Task: estimate the PBEsol result for Na<sub>3</sub>Fe<sub>3</sub>GeO<sub>8</sub> [P2/m].
Answer: average Fe-site bond length (6 nearest neighbors) 2.000 Å